Simulation summary

reaction Rh(NH$_2$)(OAc)$_2$(g) → Rh(OAc)$_2$(g) + NH$_2$(g) / PBE0-D3(BJ)//ωB97X-D3(BJ) (remark: not checked against measurements) / BDE(0 K): 1.81 eV
gas-phase IrHCl3 fragmenting into IrHCl2 and atomic chlorine / r2SCAN-D4//ωB97X-D3(BJ) (remark: not checked against measurements) / BDE(0 K): 2.56 eV
gas-phase dissociation GeCl(NMe2)2 → GeCl(NMe2) + NMe2 / ωB97M-V//ωB97X-D3(BJ) (remark: not checked against measurements) / BDE(0 K): 0.86 eV
gas-phase dissociation RhCp(C4H6) → Rh(C4H6) + Cp, ligand: butadiene / r2SCAN-D4//ωB97X-D3(BJ) (remark: not checked against measurements) / BDE(0 K): 4.40 eV
gas-phase dissociation HfCp(OH) → Hf(OH) + Cp / B2GP-PLYP-D3(BJ)//ωB97X-D3(BJ) (remark: not checked against measurements) / BDE(0 K): 4.42 eV
gas-phase dissociation SiCpMe → SiMe + Cp / B2GP-PLYP-D3(BJ)//ωB97X-D3(BJ) (remark: not checked against measurements) / BDE(0 K): 3.06 eV
gas-phase dissociation SiMe3(Me-amd) → SiMe3 + Me-amd, Me-amd: N,N'-dimethylacetamidinato / B2GP-PLYP-D3(BJ)//ωB97X-D3(BJ) (remark: not checked against measurements) / BDE(0 K): 4.19 eV
the gas-phase dissociation LuF → Lu + F / B2GP-PLYP-D3(BJ)//ωB97X-D3(BJ) (remark: not checked against measurements; includes a large, rough spin-orbit shift; an atom's spin-orbit lowering may be too small) / BDE(0 K): 7.42 eV
reaction Ir(O$_2$CH)$_2$(g) → Ir(O$_2$CH)(g) + O$_2$CH(g) / r2SCAN-D4//ωB97X-D3(BJ) (remark: not checked against measurements; a ground state's spin is unsure) / BDE(0 K): 4.92 eV
dissociation of gaseous (CuI)2 into its monomers / ωB97M-V//ωB97X-D3(BJ) (remark: not checked against measurements) / BDE(0 K): 2.33 eV
the gas-phase dissociation C2H5F → CH3CHF + H, parent molecule: fluoroethane / r2SCAN-D4//ωB97X-D3(BJ) (remark: not checked against measurements) / BDE(0 K): 3.94 eV
SiHClI + Br channel of gas-phase SiHClBrI dissociation / r2SCAN-D4//ωB97X-D3(BJ) (remark: not checked against measurements) / BDE(0 K): 3.77 eV
gas-phase dissociation SnH2(OMe) → SnH(OMe) + H / ωB97M-V//ωB97X-D3(BJ) (remark: not checked against measurements) / BDE(0 K): 1.49 eV
gas-phase dissociation Nb(NtBu)(NEt2)3 → Nb(NtBu)(NEt2)2 + NEt2 / r2SCAN-D4//ωB97X-D3(BJ) (remark: not checked against measurements) / BDE(0 K): 3.33 eV
the gas-phase dissociation PbOF2 → PbF2 + O / ωB97M-V//ωB97X-D3(BJ) (remark: not checked against measurements) / BDE(0 K): 0.44 eV
the gas-phase dissociation InMe(nBu) → InMe + nBu / PBE0-D3(BJ)//ωB97X-D3(BJ) (remark: not checked against measurements) / BDE(0 K): 0.92 eV
MoF + S channel of gas-phase MoSF dissociation / ωB97M-V//ωB97X-D3(BJ) (remark: not checked against measurements) / BDE(0 K): 4.44 eV
the gas-phase dissociation MoOS → MoS + O / PBE0-D3(BJ)//ωB97X-D3(BJ) (remark: not checked against measurements) / BDE(0 K): 6.04 eV
gas-phase dissociation WOCl4(SMe2) → WCl4(SMe2) + O / B2GP-PLYP-D3(BJ)//ωB97X-D3(BJ) (remark: not checked against measurements) / BDE(0 K): 6.02 eV
YCl + Cl channel of gas-phase YCl$_2$ dissociation / r2SCAN-D4//ωB97X-D3(BJ) (remark: not checked against measurements) / BDE(0 K): 5.38 eV
the gas-phase dissociation HfMeF3 → HfF3 + CH3 / CCSD(T)//ωB97X-D3(BJ) (remark: not checked against measurements) / BDE(0 K): 3.41 eV
the gas-phase dissociation SiCl(OMe) → SiCl + OCH3 / ωB97M-V//ωB97X-D3(BJ) (remark: not checked against measurements) / BDE(0 K): 4.82 eV
InBr + Cl channel of gas-phase InClBr dissociation / CCSD(T)//ωB97X-D3(BJ) (remark: not checked against measurements) / BDE(0 K): 1.83 eV
TaH → Ta + H (gas phase) / r2SCAN-D4//ωB97X-D3(BJ) (remark: not checked against measurements; a ground state's spin is unsure; an atom's spin-orbit lowering may be too small) / BDE(0 K): 2.62 eV